Computed values

## 4H-SiC, nitrogen-nitrogen pair (N_i–N_i), 4H, q = -2, C site (4 × Si at 1.88–1.90 Å)
r²SCAN results
remark: such values missed their lab check
initial-state Si 2p binding-energy shift from the perfect crystal (mean over 2 atoms 2.7 Å from the defect's centre): -0.98 eV
initial-state Si 2p binding-energy shift from the perfect crystal (one atom 2.8 Å from the defect's centre): -0.85 eV
initial-state C 1s binding-energy shift from the perfect crystal (mean over 2 atoms 3.0 Å from the defect's centre, the lower in value of 2 sorts there): -1.27 eV
initial-state C 1s binding-energy shift from the perfect crystal (one atom 3.0 Å from the defect's centre, the higher in value of 2 sorts there): -1.23 eV
initial-state C 1s binding-energy shift from the perfect crystal (one atom 3.6 Å from the defect's centre, the lower in value of 2 sorts there): -1.24 eV
initial-state C 1s binding-energy shift from the perfect crystal (one atom 3.6 Å from the defect's centre, the higher in value of 2 sorts there): -0.83 eV